With GGA-PBEsol, we obtain for cadmium magnesium zinc telluride (Cd₃MgZn₂Te₆) [P31m] a longitudinal speed of sound in a polycrystal of 3.401 km/s, a transverse speed of sound in a polycrystal of 1.686 km/s and an elastic Debye temperature of 177.7 K.
With HSE06@PBE, we obtain for the (1 1 0) facet of orthorhombic tridymite (silicon(IV) oxide) [C222₁] (4.4 Å thick) a computed band gap of 7.34 eV. Measurements on bulk SiO2 (quartz, P3121) find a band gap of 9.0 eV (approximate).
With WC, we obtain for a Cl-on-O substitution (next to 1 Fe and 1 Nb) in barium ferroniobate [P4/mmm] (16.7% Cl doping) (remark: not the ground state) a density of states within about 0.4 eV of the Fermi level of 0.262 states/eV per atom, a spin polarisation near the Fermi level of -58.45 %, a net spin moment of the cell of 3.535 μB and a largest spin moment on one atom of 3.158 μB.
Calculations on a Be-on-B substitution in calcite-type scandium orthoborate [R3̄c] (1 of 6 replaced) with GGA-PBE (remark: doubtful) yield a net spin moment of the cell of 0.999 μB.
With r2SCAN meta-GGA, we obtain for the (1 1 0) facet of rock-salt barium monoselenide [Fm3̄m] (4.7 Å thick) (remark: doubtful: it includes the strain energy of another functional's geometry) a surface energy of 0.55 J/m2.
Calculations on Al₅GaP₃As₃ [P31m] with GFN1-xTB (tight binding) yield a shear modulus (Hill average) of 33.44 GPa, a Young's modulus (Hill average) of 86.18 GPa, a highest zone-centre vibration of the computed cell of 392.9 cm⁻¹, an energy of mixing from Ga2PAs and Al2PAs in the P3m1 structure of -21.80 meV/atom, a Poisson's ratio (Hill average) of 0.288 and a Vickers hardness (empirical estimate) of 5.050 GPa.
Calculations on manganese vanadium aluminum boride (Mn₃VAl₂B₄) [Cm] with MACE-MPA-0 (machine-learned potential) yield a transverse speed of sound in a polycrystal of 5.048 km/s and an elastic Debye temperature of 791.2 K.
With r2SCAN meta-GGA, we obtain for the (010) surface of Ta2O5 [Cmmm] (6.5 Å film) an electron affinity of 3.50 eV. Experiment gives Ta2O5 (phase not stated) an electron affinity of 3.3 eV.